r2SCAN gives TbFe2Al10 [Cmcm] (remark: 4f moments left out) a net moment of 0.0 μB per atom.

Boltzmann equation in r2SCAN, with Mg's mass set to 61 predicts that trigonal YbMg2Bi2 [P-3m1, No. 164] (temperature: 300, mass of: Mg, mass: 61.0) has a mean width of the phonons, as a share of their frequency, at 300 K by the Boltzmann equation in r2SCAN, with one element's mass changed of 1.38 %, a share of the lattice thermal conductivity that is tunnelling between modes at 300 K by the Boltzmann equation in r2SCAN, with one element's mass changed of 2.19 %, a share of the heat-carrying phonons' scattering that is by four-phonon collisions at 300 K by the Boltzmann equation in r2SCAN, with one element's mass changed of 12.4 % and a free path beyond which half of the heat is carried at 300 K by the Boltzmann equation in r2SCAN, with one element's mass changed of 19.2 nm.

r2SCAN+U gives perovskite TlCrO3 a density of 9.11 g/cm³ and an energy above competing phases of 50 meV/atom.

r2SCAN gives rocksalt-derived Mg2NbN3 [C2/m, No. 12] a volume of 10 Å³ per atom.